Computed values

Ti2BC (Cmcm, no. 63); DFT-r2SCAN; density 4.68 g/cm³; energy above competing phases 34 meV/atom; cohesive energy 6.74 eV/atom; states at Fermi level 0.36 per eV per atom
Ba2NiPtO6 (P-3, no. 147); r2SCAN+U; density 7.21 g/cm³; energy above competing phases 8 meV/atom
NiTe2O5 (Pbcn, no. 60); r2SCAN+U; bulk modulus 74 GPa
CsSc2Zr2N5 (P63/mmc); DFT-r2SCAN; net moment 0.00 μB/atom
ScCu3Al2 (P6/mmm, no. 191); DFT-r2SCAN; energy of formation -0.34 eV/atom
GaAlTe2 (Cm, no. 8); QSGW; least direct gap by QSGW 2.67 eV
KMg3Pd(AsO4)3 (C2/c, no. 15); DFT-r2SCAN; volume 12.2 Å³/atom
Ni2Pd4GaSi5 (P21, no. 4); DFT-r2SCAN; net moment 0.00 μB/atom
K2Ge2SiO7 (P21); DFT-r2SCAN; density 3.37 g/cm³; energy above competing phases 22 meV/atom; cohesive energy 5.04 eV/atom
V6TcRh (I4/mmm), (100) surface; DFT-r2SCAN; work function 4.68 eV
AlZr3GeSiSe3 (Pm); DFT-r2SCAN; bulk modulus 111 GPa
(314)-oriented V7Ir surface (I4/mmm, no. 139); DFT-r2SCAN; work function 3.98 eV
Ti2Cd2B3 (P-3m1, no. 164); r2SCAN+rVV10; bulk modulus 142 GPa
(01-15)-oriented Zr2Fe3Pd surface (R-3m, no. 166); DFT-r2SCAN; surface energy 2.16 J/m2
(10-2)-oriented GaVF5 surface (C2/c, no. 15); r2SCAN+U; surface energy 0.64 J/m2
Y4N2SF2 (R-3m, no. 166); DFT-r2SCAN; energy of formation -2.66 eV/atom